{"compound": "Mo2CdCaO8", "space_group": "I-4", "system": "Nb incorporated on the Mo sublattice (site 2 of 2), 1 in 4", "method": "DFT (PBEsol)", "length of lattice vector a [Å]": 5.216, "cell length c [Å]": 11.06, "average distance from the dopant site to its 4 nearest neighbors [Å]": 1.868, "relative variation of the volume per atom [%]": -0.041}
{"compound": "(10-10)-oriented Ti2CN surface", "space_group": "R-3m", "system": "5.2 Å film", "method": "r2SCAN+rVV10", "density of electronic states g(E) within roughly 0.2 eV on either side of the Fermi level [states/eV per atom]": 0.593}
{"compound": "Al6Ga3In2ScP12", "space_group": "P1", "method": "GFN1-xTB (tight binding)", "incompressibility [GPa]": 72}
{"compound": "In2Ga3P5", "space_group": "Imm2", "system": "(100) surface, 8.0 Å film", "method": "PBE+D3(BJ)", "conduction band minimum below the vacuum level [eV]": 3.91}